Task: estimate the r2SCAN+rVV10 result for the band of the bend of SH bonded to Hf (one mode per cell) at the reacting site after the step O-HfI3* + H2S → O-HfI2(SH)* + HI (earlier: HfI4 binds at O-H and loses I as HI) on hydroxylated α-cristobalite SiO2(101) (single silanols, 4.9 OH/nm²) (in-plane cell area of 1.6 nm²) (remark: such values missed their lab check in r2SCAN+rVV10; the product may have lower forms).
Answer: harmonic normal-mode frequency 616 cm^-1 and harmonic frequency with H replaced by D 447 cm^-1